Crystal & Case & Theory & Remark & Result \\
\hline
hydroxylated ($\bar{1}$11) surface of monoclinic HfO$_2$ with 2.3 terminal OH/nm² and 2.3 bridging OH/nm² & band of the bend of SiH bonded to Hf and two O (mixed with the antisymmetric Hf-O stretch of O bonded to three Hf and Si; wag of H bonded to Hf and Si; one mode per cell) at the reacting site after the step O-H* + SiH3(NSi2H6) → O-SiH3* + disilazane, 1.3 nm² cell & r2SCAN+rVV10 & not checked against measurements; the product may have lower forms; less sure, as it couples to atoms that were held & per-cell infrared absorption intensity for light polarized normal to the surface 0.3 km/mol \\
Q³ α-cristobalite SiO$_2$(101) surface (4.9 SiOH nm⁻²) & band of the bend of OH bonded to Si (mixed with the Si-O stretch of OH bonded to Si; motion of the slab's own bonds; the 2nd highest in wavenumber of 3 such; one mode per cell) at the reacting site before the step B-O-H* + HfCl4 → B-O-HfCl3* + HCl (earlier: BCl3 binds at O-H and loses Cl as HCl, then H2O replaces the grafted group's Cl with OH, releasing HCl (twice)), 1.6 nm² cell & r2SCAN+rVV10 & not checked against measurements & per-cell infrared absorption intensity for light polarized normal to the surface 180 km/mol \\
amorphous InGaZnO$_4$ with 6.9 OH/nm² & band of the antisymmetric Sn-C stretch of CH3 bonded to Sn (one mode per cell) at the reacting site after the step O-SnMe3* + H2O → O-SnMe2(OH)* + CH4 (earlier: SnMe4 binds at O-H and loses Me as CH4), 1.2 nm² cell & PBEsol & not checked against measurements; one small patch, and a learned potential made the glass; another conformer than in r2SCAN+rVV10; the product may have lower forms; rough, from few k-points & sum of the two in-plane components of the infrared intensity per cell 60 km/mol \\
hydroxylated hexagonal La$_2$O$_3$(0001) at a coverage of 10.0 OH per nm² & band of the O-H stretch of weakly hydrogen-bonded OH bonded to three La (the lower in wavenumber of 2 such; one mode per cell) at the reacting site before the step O-H* + O-HfCl3* → (O)2HfCl2* + HCl (earlier: HfCl4 binds at O-H and loses Cl as HCl), 1.2 nm² cell & r2SCAN+rVV10 & not checked against measurements; one of several forms of this termination & per-cell infrared absorption intensity for light polarized normal to the surface 25 km/mol \\
Si(110) surface with all other sites capped by H & band of the rock of SiH3 bonded to Ge (2 modes per cell) at the reacting site before the step SiH3* → SiH* + H2(g) (at two bonded surface atoms (Ge-SiH3 and Ge-H)), 1.3 nm² cell & r2SCAN+rVV10 & not checked against measurements & per-cell infrared absorption intensity for light polarized normal to the surface 1.9 km/mol \\
β-Si$_3$N$_4$(0001) covered with NH$_2$ (6.0 nm⁻²) and NH (6.0 nm⁻²) & band of the Ru-C stretch of CH bonded to two C and Ru (mixed with the Ru-C stretch of C bonded to three C and Ru; one mode per cell) at the reacting site after the step N-H* + Ru(EtCp)(dmpd) → N-Ru(EtCp)* + Hdmpd (dmpd = 2,4-dimethylpentadienyl), 1.5 nm² cell & PBEsol & not checked against measurements; the product may have lower forms; less sure, as it couples to atoms that were held & per-cell infrared absorption intensity for light polarized normal to the surface 4.4 km/mol \\
bare (110)-oriented Mo & band of the C-O stretch of O bonded to C and Mo (one mode per cell) at the reacting site after the step W(CO)6 → W(CO)5* + CO*, 1.1 nm² cell & r2SCAN+rVV10 & not checked against measurements; the product may have lower forms & per-cell infrared absorption intensity for light polarized normal to the surface 6.8 km/mol \\
clean (0001) face of α-phase Al$_2$O$_3$ & band of the antisymmetric C-H stretch of CH3 bonded to Si (mixed with the antisymmetric C-H stretch of CH3 bonded to N; 4 modes per cell) at the reacting site after the step SiMe2(NMe2)2 → SiMe2(NMe2)* + NMe2*, 1.4 nm² cell & rev-vdW-DF2 & not checked against measurements; other bonds also changed, which the equation doesn't show; the product may have lower forms & per-cell infrared absorption intensity for light polarized normal to the surface 13 km/mol \\
ZnS(110) (B3 structure) with a partially dissociated H$_2$S layer (1:1 with surface Zn, one-third present as SH + H) & band of the wag of SH2 bonded to Zn (mixed with the rock of SH2 bonded to Zn; the lower in wavenumber of 2 such; one mode per cell) at the reacting site after the step S-H* + HfCl4 → S-HfCl3* + HCl, 1.2 nm² cell & PBEsol & not checked against measurements; the product may have lower forms; rough, from few k-points & sum of the two in-plane components of the infrared intensity per cell 14 km/mol \\
Ge(001)-(2×1) surface terminated with hydrogen except at the reaction site & band of the antisymmetric deformation of GeH3 bonded to Ge (4 modes per cell) at the reacting site after the step Ge2H6(g) → GeH3* + GeH3* (at the two atoms of one dimer (bare Ge and bare Ge)), 2.6 nm² cell & r2SCAN+rVV10 & not checked against measurements; the product may have lower forms & per-cell infrared absorption intensity for light polarized normal to the surface 3.0 km/mol \\
bare (110)-oriented W & band of the antisymmetric Mo-Cl stretch of Cl bonded to Mo and W (one mode per cell) at the reacting site before the step MoCl4* → MoCl3* + Cl* (earlier: MoCl5 dissociates at its bond to Cl), 1.1 nm² cell & PBEsol & not checked against measurements & per-cell infrared absorption intensity for light polarized normal to the surface 0.0 km/mol \\
O-capped TiN(111), 1 ML O at next-layer N sites, H on one O in three & band of the symmetric Ti-O stretch of O bonded to three Ti (the lower in wavenumber of 2 such; 7 modes per cell), 0.9 nm² cell & r2SCAN+rVV10 & not checked against measurements; an idealized termination & per-cell infrared absorption intensity for light polarized normal to the surface 0.0 km/mol \\